Calculated properties

PS₅Y₇ in #12 was studied in r2SCAN meta-GGA, where its occupation n_4d per Y atom equals 2.2, its occupation n_3p per P atom equals 3.9, its centroid of the occupied P 3p PDOS (E_F = 0) equals -3.41 eV, its occupation n_3p per S atom equals 4.6 and its centroid of the occupied S 3p PDOS (E_F = 0) equals -5.45 eV.
Within r2SCAN meta-GGA, W in Pm-3n is found to have an occupation n_5d per W atom of 4.9 and a centroid of the occupied W 5d PDOS (E_F = 0) of -3.02 eV.
the lanthanum yttrium selenide LaYSe₂ in #166 was studied in r2SCAN+rVV10, where its occupation n_5d per La atom equals 2.2, its occupation n_4f per La atom equals 0.2, its centroid of the occupied La 4f PDOS (E_F = 0) equals -2.20 eV, its occupation n_4d per Y atom equals 2.1, its occupation n_4p per Se atom equals 4.5 and its centroid of the occupied Se 4p PDOS (E_F = 0) equals -4.85 eV.
intermetallic Ag₂Au₉Ga₄ in #164 was studied in r2SCAN meta-GGA, where its occupation n_4d per Ag atom equals 9.8, its centroid of the occupied Ag 4d PDOS (E_F = 0) equals -4.53 eV, its occupation n_5d per Au atom equals 9.7, its centroid of the occupied Au 5d PDOS (E_F = 0) equals -4.84 eV, its occupation n_4s per Ga atom equals 1.4 and its centroid of the occupied Ga 4s PDOS (E_F = 0) equals -6.74 eV.
Within r2SCAN+rVV10, the strontium phosphide Sr₁₁P₁₀ in #139 is found to have an occupation n_3p per P atom of 4.5 and a centroid of the occupied P 3p PDOS (E_F = 0) of -2.07 eV.
Within r2SCAN meta-GGA, the cerium nickel nitride Ce₂NiN₂ in #139 is found to have an occupation n_2p per N atom of 3.9 and a centroid of the occupied N 2p PDOS (E_F = 0) of -3.68 eV.
Within r2SCAN+rVV10, AsCl₆Na₂Tl in #146 is found to have an occupation n_6s per Tl atom of 1.9, a barycentre of the filled part of the Tl 6s band referenced to the valence band edge E_v of -3.34 eV, an occupation n_6p per Tl atom of 0.7, an occupation n_4s per As atom of 2.0, a barycentre of the filled part of the As 4s band referenced to the valence band edge E_v of -9.37 eV and an occupation n_4p per As atom of 2.2.
Au6AlBi in P4/mmm was studied in r2SCAN meta-GGA, where its occupation n_5d per Au atom equals 9.7, its centroid of the occupied Au 5d PDOS (E_F = 0) equals -4.71 eV, its occupation n_3p per Al atom equals 2.3, its centroid of the occupied Al 3p PDOS (E_F = 0) equals -4.55 eV, its occupation n_6s per Bi atom equals 2.0 and its centroid of the occupied Bi 6s PDOS (E_F = 0) equals -11.12 eV.
Within r2SCAN meta-GGA, Zr8Sn2C3N3 in P-3m1 is found to have an occupation n_2p per C atom of 3.3, a centroid of the occupied C 2p PDOS (E_F = 0) of -3.23 eV, an occupation n_2p per N atom of 4.1 and a centroid of the occupied N 2p PDOS (E_F = 0) of -5.37 eV.
intermetallic In₅Ga₄Sn in #8 was studied in r2SCAN meta-GGA, where its occupation n_4p per Ga atom equals 1.9, its centroid of the occupied Ga 4p PDOS (E_F = 0) equals -3.61 eV, its occupation n_5s per Sn atom equals 1.5, its centroid of the occupied Sn 5s PDOS (E_F = 0) equals -6.84 eV, its occupation n_5p per Sn atom equals 2.4 and its centroid of the occupied Sn 5p PDOS (E_F = 0) equals -2.92 eV.
O₁₂P₄Sb in #15 was studied in r2SCAN meta-GGA, where its occupation n_2p per O atom equals 4.8 and its barycentre of the filled part of the O 2p band referenced to the valence band edge E_v equals -4.21 eV.
Within r2SCAN+rVV10, Ag₃CsSSe in #156 is found to have an occupation n_5p per Cs atom of 6.0, a barycentre of the filled part of the Cs 5p band referenced to the valence band edge E_v of -8.09 eV, an occupation n_4d per Ag atom of 9.8, a barycentre of the filled part of the Ag 4d band referenced to the valence band edge E_v of -3.77 eV, an occupation n_4p per Se atom of 4.9 and a barycentre of the filled part of the Se 4p band referenced to the valence band edge E_v of -2.16 eV.
Within r2SCAN meta-GGA, intermetallic MgPdAgAu in #216 is found to have an occupation n_4d per Pd atom of 9.6, a centroid of the occupied Pd 4d PDOS (E_F = 0) of -2.51 eV, an occupation n_4d per Ag atom of 9.9, a centroid of the occupied Ag 4d PDOS (E_F = 0) of -4.77 eV, an occupation n_5d per Au atom of 9.8 and a centroid of the occupied Au 5d PDOS (E_F = 0) of -4.76 eV.
intermetallic Sr₂Au₂Ga₃ in #12 was studied in r2SCAN meta-GGA, where its occupation n_5d per Au atom equals 9.7, its centroid of the occupied Au 5d PDOS (E_F = 0) equals -4.92 eV, its occupation n_4s per Ga atom equals 1.3, its centroid of the occupied Ga 4s PDOS (E_F = 0) equals -6.51 eV, its occupation n_4p per Ga atom equals 2.6 and its centroid of the occupied Ga 4p PDOS (E_F = 0) equals -2.84 eV.
the europium molybdenum oxide Eu₂Mo₂O₇ in #166 was studied in r2SCAN+U, where its occupation n_5d per Eu atom equals 1.0, its centroid of the occupied Eu 5d PDOS (E_F = 0) equals -4.34 eV, its occupation n_4f per Eu atom equals 6.4, its centroid of the occupied Eu 4f PDOS (E_F = 0) equals -1.15 eV, its occupation n_4d per Mo atom equals 3.6 and its centroid of the occupied Mo 4d PDOS (E_F = 0) equals -4.32 eV.
intermetallic Ca₃MgAu₃ in #63 was studied in r2SCAN meta-GGA, where its occupation n_5d per Au atom equals 9.8 and its centroid of the occupied Au 5d PDOS (E_F = 0) equals -4.87 eV.
Ti4ZnGaN2 in P-6m2 was studied in r2SCAN meta-GGA, where its occupation n_4p per Ga atom equals 2.3, its centroid of the occupied Ga 4p PDOS (E_F = 0) equals -2.96 eV, its occupation n_2p per N atom equals 4.1 and its centroid of the occupied N 2p PDOS (E_F = 0) equals -5.58 eV.
Within r2SCAN+rVV10, C₂₁H₁₆FN in #2 is found to have an occupation n_2p per C atom of 2.8, a barycentre of the filled part of the C 2p band referenced to the valence band edge E_v of -5.33 eV, an occupation n_1s per H atom of 0.7, a barycentre of the filled part of the H 1s band referenced to the valence band edge E_v of -6.30 eV, an occupation n_2p per N atom of 3.1 and a barycentre of the filled part of the N 2p band referenced to the valence band edge E_v of -6.04 eV.
Within r2SCAN meta-GGA, Mn2Ni5As3 in Cmc21 is found to have an occupation n_4p per As atom of 4.0 and a centroid of the occupied As 4p PDOS (E_F = 0) of -5.25 eV.
Within r2SCAN meta-GGA, the lithium gadolinium copper oxide LiGd₄CuO₈ in #65 is found to have an occupation n_5d per Gd atom of 1.2, a barycentre of the filled part of the Gd 5d band referenced to the valence band edge E_v of -2.58 eV, an occupation n_4f per Gd atom of 7.1, a barycentre of the filled part of the Gd 4f band referenced to the valence band edge E_v of -2.26 eV, an occupation n_3d per Cu atom of 9.0 and a barycentre of the filled part of the Cu 3d band referenced to the valence band edge E_v of -3.63 eV.
Within r2SCAN meta-GGA, the silver cadmium gallium fluoride Ag₂CdGaF₈ in #10 is found to have an occupation n_4p per Ga atom of 0.5, a barycentre of the filled part of the Ga 4p band referenced to the valence band edge E_v of -5.00 eV, an occupation n_2p per F atom of 5.7 and a barycentre of the filled part of the F 2p band referenced to the valence band edge E_v of -3.82 eV.
the lead indium protactinium chloride PbIn₂PaCl₈ in #10 was studied in r2SCAN+rVV10, where its occupation n_6d per Pa atom equals 2.1, its occupation n_5f per Pa atom equals 1.8, its barycentre of the filled part of the Pa 5f band referenced to the valence band edge E_v equals -1.51 eV, its occupation n_3p per Cl atom equals 5.4 and its barycentre of the filled part of the Cl 3p band referenced to the valence band edge E_v equals -4.01 eV.
Within r2SCAN meta-GGA, intermetallic BaPd₅In₂ in #71 is found to have an occupation n_5p per In atom of 1.9 and a centroid of the occupied In 5p PDOS (E_F = 0) of -3.15 eV.
Within r2SCAN+rVV10, the rubidium magnesium selenide Rb₂MgSe₂ in #72 is found to have an occupation n_4p per Rb atom of 6.0, a barycentre of the filled part of the Rb 4p band referenced to the valence band edge E_v of -10.60 eV, an occupation n_4p per Se atom of 5.4 and a barycentre of the filled part of the Se 4p band referenced to the valence band edge E_v of -1.05 eV.
C₁₀H₂₀Cl₂N₂O₂Si₂ in #14 was studied in r2SCAN+rVV10, where its occupation n_2p per N atom equals 3.1, its barycentre of the filled part of the N 2p band referenced to the valence band edge E_v equals -4.78 eV, its occupation n_1s per H atom equals 0.7, its barycentre of the filled part of the H 1s band referenced to the valence band edge E_v equals -5.08 eV, its occupation n_3p per Si atom equals 1.7 and its barycentre of the filled part of the Si 3p band referenced to the valence band edge E_v equals -3.85 eV.
Sc3NiRh2Ga3 in P-62m was studied in r2SCAN meta-GGA, where its occupation n_3d per Sc atom equals 1.8, its centroid of the occupied Sc 3d PDOS (E_F = 0) equals -2.26 eV, its occupation n_3d per Ni atom equals 8.9, its centroid of the occupied Ni 3d PDOS (E_F = 0) equals -2.03 eV, its occupation n_4d per Rh atom equals 8.4 and its centroid of the occupied Rh 4d PDOS (E_F = 0) equals -2.70 eV.
Within r2SCAN meta-GGA, the calcium nickel indium germanide Ca₃NiIn₃Ge₂ in #189 is found to have an occupation n_3d per Ni atom of 9.0, a centroid of the occupied Ni 3d PDOS (E_F = 0) of -1.38 eV, an occupation n_5s per In atom of 1.2, a centroid of the occupied In 5s PDOS (E_F = 0) of -5.62 eV, an occupation n_5p per In atom of 2.4 and a centroid of the occupied In 5p PDOS (E_F = 0) of -2.78 eV.
Within r2SCAN meta-GGA, the chromium platinum antimonide Cr₂Pt₉Sb in #123 is found to have an occupation n_3d per Cr atom of 4.8, a centroid of the occupied Cr 3d PDOS (E_F = 0) of -2.09 eV, an occupation n_5d per Pt atom of 9.0, a centroid of the occupied Pt 5d PDOS (E_F = 0) of -3.61 eV, an occupation n_5s per Sb atom of 1.7 and a centroid of the occupied Sb 5s PDOS (E_F = 0) of -10.38 eV.
BiMg₂O₆P in #63 was studied in r2SCAN meta-GGA, where its occupation n_2p per O atom equals 5.2 and its barycentre of the filled part of the O 2p band referenced to the valence band edge E_v equals -2.46 eV.
GeILa in #164 was studied in r2SCAN+rVV10, where its occupation n_5d per La atom equals 2.1, its occupation n_4f per La atom equals 0.2, its centroid of the occupied La 4f PDOS (E_F = 0) equals -2.08 eV, its occupation n_4s per Ge atom equals 1.3, its centroid of the occupied Ge 4s PDOS (E_F = 0) equals -8.76 eV and its occupation n_4p per Ge atom equals 2.7.
C12H8Cl2O9Pb2S2 in P-1 was studied in r2SCAN+rVV10, where its occupation n_6s per Pb atom equals 1.9, its barycentre of the filled part of the Pb 6s band referenced to the valence band edge E_v equals -6.02 eV, its occupation n_6p per Pb atom equals 0.9, its barycentre of the filled part of the Pb 6p band referenced to the valence band edge E_v equals -4.80 eV, its occupation n_1s per H atom equals 0.6 and its barycentre of the filled part of the H 1s band referenced to the valence band edge E_v equals -6.45 eV.
Ba2Au7Ga12 in P-3 was studied in r2SCAN meta-GGA, where its occupation n_4p per Ga atom equals 2.2 and its centroid of the occupied Ga 4p PDOS (E_F = 0) equals -3.68 eV.